formula	symmetry	system	theory	remark	result
LaSeO3F	P21/m	(010) surface, 14.7 Å film	r2SCAN	doubtful: the cells may differ in a second way, such as a distortion that only some of them made, so their differences needn't come from the stated change	surface energy σ 0.40 J m⁻²
Ge<sub>2</sub>MnSe<sub>4</sub>	R-3m	-	PBEsol	-	density of states N(E) averaged over approximately E<sub>F</sub> ± 0.4 eV 0.366 states/eV per atom; spin polarization near E<sub>F</sub> 37.61 %; highest spin moment of any atom 3.910 μB
MnGe	P6/mmm	-	HSE06	doubtful: it includes the strain energy of another functional's geometry	enthalpy of formation 0.24 eV/atom
AlIn<sub>2</sub>PAs<sub>2</sub>	P3m1	-	HSE06	-	theoretical widest band gap in the vicinity of the Fermi level 1.172 eV; theoretical gap between the highest occupied and lowest unoccupied levels 1.172 eV
Ti<sub>2</sub>ZrHfS<sub>4</sub>Se<sub>4</sub>	C2/m	-	rVV10	-	Voigt–Reuss–Hill shear modulus 23.46 GPa; E<sub>VRH</sub> 58.26 GPa; highest Γ-point phonon frequency of the simulation cell 315.1 cm^-1; ν (Hill average) 0.242
Ga<sub>2</sub>S<sub>2</sub>Te	I4<sub>1</sub>md	carbon replacing gallium (CGa), on 1 of 16 sublattice sites	r2SCAN	-	net magnetic moment of the simulation cell (spin only) 1 μB; highest spin moment of any atom 0.281 μB
HfSr<sub>4</sub>O<sub>6</sub>	R-3c	neutral hafnium vacancy (VHf), cell size N<sub>atoms</sub> = 44	r2SCAN+D3(BJ)	-	net magnetic moment of the simulation cell (spin only) 4 μB; highest spin moment of any atom 0.546 μB
Cd2Zn2S3Te	R3m	(11-20) surface, 4.0 Å film	GAM	-	ionization energy 5.92 eV
ZnCo<sub>3</sub>C	R-3m	gallium replacing zinc (GaZn), on 1 of 7 sublattice sites	PBEsol+DMFT	-	largest lasting magnetic moment of any d shell in the paramagnetic regime 0.407 μB; largest instantaneous d-electron local moment 1.456 μB
MoKPO<sub>5</sub>Cl(100) surface	P4/nmm	12.9 Å thick layer	HSE06	-	ionization energy 6.61 eV
NiMgN(110) surface	P4/mmm	13.2 Å thick layer	LDA	-	total magnetic moment per atom 0.01 μ_B/atom
Mn<sub>2</sub>BaPAs	I4mm	germanium replacing arsenic (GeAs), on 1 of 5 sublattice sites	PBEsol+DMFT	-	largest lasting magnetic moment of any d shell in the paramagnetic regime 2.615 μB; largest instantaneous d-electron local moment 3.046 μB